Sc6PAs5 (C2/m) was studied in PET-MAD-S 1.6 (machine-learned potential), where its shear modulus (Hill average) equals 61.16 GPa, its Young's modulus (Hill average) equals 150.0 GPa, its Poisson's ratio (Hill average) equals 0.227, its longitudinal speed of sound in a polycrystal equals 6.133 km/s, its transverse speed of sound in a polycrystal equals 3.646 km/s and its elastic Debye temperature equals 440.5 K.

lead zinc tungstate (Fm-3m) was studied in PET-OMat-S (machine-learned potential), where its shear modulus (Hill average) equals 40.99 GPa, its Young's modulus (Hill average) equals 111.8 GPa, its elastic constant C11 equals 176.4 GPa, its elastic constant C12 equals 116.8 GPa, its elastic constant C44 equals 50.74 GPa and its Poisson's ratio (Hill average) equals 0.364.

Within MACE-MPA-0 (machine-learned potential), Ge3HfLa2Rh4 (P-4m2) is found to have a shear modulus (Hill average) of 35.09 GPa, a Young's modulus (Hill average) of 95.55 GPa, an elastic constant C11 of 154.2 GPa, an elastic constant C12 of 78.12 GPa, an elastic constant C13 of 103.7 GPa and an elastic constant C33 of 162.0 GPa.

Within SevenNet-l3i5 (machine-learned potential), As4TiZr3 (P3m1) is found to have a shear modulus (Hill average) of 49.65 GPa, a Young's modulus (Hill average) of 129.9 GPa, an elastic constant C11 of 155.1 GPa, an elastic constant C12 of 77.19 GPa, an elastic constant C13 of 98.68 GPa and an elastic constant C33 of 164.0 GPa.

Within rigid-ion Morse (force field), O3SrZn2 (Immm) is found to have a shear modulus (Hill average) of 59.79 GPa, a Young's modulus (Hill average) of 154.6 GPa, a Poisson's ratio (Hill average) of 0.293, a longitudinal speed of sound in a polycrystal of 5.786 km/s, a transverse speed of sound in a polycrystal of 3.129 km/s and an elastic Debye temperature of 453.2 K.

Within PET-MAD-S 1.6+D3(BJ) (machine-learned potential), HfS4Se2Sn2 (C2/m) is found to have a shear modulus (Hill average) of 18.08 GPa, a Young's modulus (Hill average) of 45.69 GPa and a Poisson's ratio (Hill average) of 0.263.

Measurements on TiNiSn (F-43m) find a shear modulus of 67.5 GPa (half-Heusler, isotropic polycrystal, printed as c44, RUS), a Young's modulus of 171.6 GPa (half-Heusler, polycrystal, RUS) and a Poisson's ratio of 0.271 (half-Heusler, polycrystal, RUS). half-Heusler titanium nickel tin was studied in SevenNet-0 (machine-learned potential), where its shear modulus (Hill average) equals 34.91 GPa, its Young's modulus (Hill average) equals 95.70 GPa, its elastic constant C11 equals 186.4 GPa, its elastic constant C12 equals 91.51 GPa, its elastic constant C44 equals 28.37 GPa and its Poisson's ratio (Hill average) equals 0.370.

Ga2PN (Pmc21) was studied in PBEsol, where its shear modulus (Hill average) equals 68.03 GPa, its Young's modulus (Hill average) equals 171.8 GPa, its Poisson's ratio (Hill average) equals 0.263, its Vickers hardness (empirical estimate) equals 10.27 GPa, its longitudinal speed of sound in a polycrystal equals 6.505 km/s and its transverse speed of sound in a polycrystal equals 3.689 km/s.

Within PET-OMat-S (machine-learned potential), Ge6SSe2Te3 (C2/m) is found to have a shear modulus (Hill average) of 31.76 GPa, a Young's modulus (Hill average) of 78.87 GPa, a Poisson's ratio (Hill average) of 0.242, a longitudinal speed of sound in a polycrystal of 4.042 km/s, a transverse speed of sound in a polycrystal of 2.359 km/s and an elastic Debye temperature of 268.4 K.

Within r2SCAN, BaAgNaSe2 (Cmme) is found to have a shear modulus (Hill average) of 14.99 GPa, a Young's modulus (Hill average) of 39.58 GPa, a Poisson's ratio (Hill average) of 0.320, a longitudinal speed of sound in a polycrystal of 3.289 km/s and a transverse speed of sound in a polycrystal of 1.693 km/s.

Within PET-OMat-S (machine-learned potential), CoCuO4 (I4_1md) (on the lattice of IrCuO4) is found to have a shear modulus (Hill average) of 32.97 GPa, a Young's modulus (Hill average) of 87.62 GPa, an elastic constant C11 of 150.3 GPa, an elastic constant C12 of 23.24 GPa, an elastic constant C13 of 71.09 GPa and an elastic constant C33 of 145.6 GPa.

Sc6GeTe3Se2 (C2/m) was studied in MACE-MPA-0 (machine-learned potential), where its shear modulus (Hill average) equals 40.46 GPa, its Young's modulus (Hill average) equals 100.0 GPa, its Poisson's ratio (Hill average) equals 0.236, its longitudinal speed of sound in a polycrystal equals 4.719 km/s, its transverse speed of sound in a polycrystal equals 2.774 km/s and its elastic Debye temperature equals 320.8 K.

Cd4Pd2Y3 (C2/m) was studied in PET-OMAD-S (machine-learned potential), where its shear modulus (Hill average) equals 26.52 GPa, its Young's modulus (Hill average) equals 70.89 GPa, its Poisson's ratio (Hill average) equals 0.337, its longitudinal speed of sound in a polycrystal equals 3.718 km/s, its transverse speed of sound in a polycrystal equals 1.845 km/s and its elastic Debye temperature equals 220.0 K.

MnPd3 (P6_3/mmc) was studied in PET-OMat-S (machine-learned potential), where its shear modulus (Hill average) equals 51.36 GPa, its Young's modulus (Hill average) equals 138.0 GPa, its elastic constant C11 equals 220.4 GPa, its elastic constant C12 equals 116.6 GPa, its elastic constant C13 equals 101.8 GPa and its elastic constant C33 equals 240.8 GPa.

Mo6W (I4/mmm) was studied in EAM (force field), where its shear modulus (Hill average) equals 127.5 GPa, its Young's modulus (Hill average) equals 331.4 GPa, its elastic constant C11 equals 465.9 GPa, its elastic constant C12 equals 181.2 GPa, its elastic constant C13 equals 181.4 GPa and its elastic constant C33 equals 466.1 GPa.

Within MACE-MPA-0 (machine-learned potential), Nb3O8Ti (Pmmm) is found to have a shear modulus (Hill average) of 73.04 GPa, a Young's modulus (Hill average) of 197.1 GPa, a Poisson's ratio (Hill average) of 0.349, a longitudinal speed of sound in a polycrystal of 7.729 km/s, a transverse speed of sound in a polycrystal of 3.719 km/s and an elastic Debye temperature of 545.0 K.

Within PET-OMat-S (machine-learned potential), Co5Ge3 (Cmmm) is found to have a shear modulus (Hill average) of 82.64 GPa, a Young's modulus (Hill average) of 215.1 GPa, a Poisson's ratio (Hill average) of 0.301, a longitudinal speed of sound in a polycrystal of 5.655 km/s, a transverse speed of sound in a polycrystal of 3.015 km/s and an elastic Debye temperature of 441.7 K.

Within PET-OMat-S (machine-learned potential), MoSn4 (I-42m) is found to have a shear modulus (Hill average) of 31.92 GPa, a Young's modulus (Hill average) of 84.10 GPa, an elastic constant C11 of 95.98 GPa, an elastic constant C12 of 58.08 GPa, an elastic constant C13 of 62.78 GPa and an elastic constant C33 of 147.8 GPa.

PtNi7 (P-6m2) was studied in PBEsol, where its shear modulus (Hill average) equals 84.11 GPa, its Young's modulus (Hill average) equals 225.2 GPa, its elastic constant C11 equals 372.8 GPa, its elastic constant C12 equals 173.9 GPa, its elastic constant C13 equals 155.2 GPa and its elastic constant C33 equals 384.5 GPa.

AlAsInSb (Pmc2_1) (on the lattice of InAlPSb) was studied in PBEsol, where its shear modulus (Hill average) equals 26.42 GPa, its Young's modulus (Hill average) equals 70.37 GPa, its Poisson's ratio (Hill average) equals 0.332, its longitudinal speed of sound in a polycrystal equals 4.480 km/s and its transverse speed of sound in a polycrystal equals 2.246 km/s.

Within BLYP, CsLiO4Os (I-4) is found to have a shear modulus (Hill average) of 6.89 GPa, a Young's modulus (Hill average) of 17.89 GPa, an elastic constant C11 of 29.76 GPa, an elastic constant C12 of 1.46 GPa and an elastic constant C13 of 10.73 GPa.

Within r2SCAN, K4Se4Th (C2/m) is found to have a shear modulus (Hill average) of 9.60 GPa, a Young's modulus (Hill average) of 24.77 GPa, a Poisson's ratio (Hill average) of 0.290, a longitudinal speed of sound in a polycrystal of 3.050 km/s and a transverse speed of sound in a polycrystal of 1.659 km/s.

AgCs2F6Rb (Fm-3m) was studied in LDA (remark: doubtful: the cell is unstable against strain in DFT), where its shear modulus (Hill average) equals 9.41 GPa, its Young's modulus (Hill average) equals 26.53 GPa, its elastic constant C11 equals 69.78 GPa, its elastic constant C12 equals 38.71 GPa, its elastic constant C44 equals 6.65 GPa and its Poisson's ratio (Hill average) equals 0.410.

Within PET-OMat-S (machine-learned potential), Zr3FeCu (Fmmm) is found to have a shear modulus (Hill average) of 22.40 GPa, a Young's modulus (Hill average) of 62.58 GPa, a Poisson's ratio (Hill average) of 0.397, a longitudinal speed of sound in a polycrystal of 4.332 km/s, a transverse speed of sound in a polycrystal of 1.792 km/s and an elastic Debye temperature of 227.4 K.